Calculated properties

r2SCAN+rVV10 gives perovskite BaZrO3 ((110) film at -2% biaxial strain, space group Imma, pseudocubic axes a ≤ b) (remark: this method missed its lab check; r2SCAN+rVV10 missed a lab check of how strain shifts anatase's soft mode) a soft-mode share of the b-axis lattice permittivity of 0.17. LDA predicts that perovskite SrZrO3 ((111) film at 0% biaxial strain, space group Pnma, pseudocubic axes a ≤ b ≤ c) (remark: the same calculation in r2SCAN+rVV10 missed its lab check; r2SCAN+rVV10 missed a lab check of how strain shifts anatase's soft mode) has a soft-mode share of the b-axis lattice permittivity of 0.22 and a soft-mode fraction of the ionic dielectric tensor component ε_ion,cc of 0.22. r2SCAN+rVV10 predicts that perovskite-type KNbO3 (stress-free, space group R3m, pseudocubic axes a ≤ b ≤ c) (remark: this method missed its lab check; the cell is polar, so this may be a frozen ferroelectric's response; one mode may be slightly unstable) has a soft-mode share of the b-axis lattice permittivity of 0.72 and a soft-mode fraction of the ionic dielectric tensor component ε_ion,cc of 0.72.